* β-Si₃N₄(10-10) (bare, then 2 N exchanged for 3 O, 0.8/nm²), recoil ejection of Si from the surface, kick along the outward normal to the Si atom, which has 3 Si-N and 1 Si-O bonds to the surface and lies 2.20 Å below the highest atom, 1.32 nm² cell at 0 K, one trajectory after a recoil of 22.26 eV: r2SCAN molecular dynamics normal component of the Si kinetic energy after 4.44 fs 20.14 eV, normal component of the Si kinetic energy after 9.16 fs 17.59 eV, normal component of the Si kinetic energy after 13.32 fs 15.93 eV, normal component of the Si kinetic energy after 18.73 fs 12.73 eV, normal component of the Si kinetic energy after 23.74 fs 10.28 eV, normal component of the Si kinetic energy after 30.65 fs 7.08 eV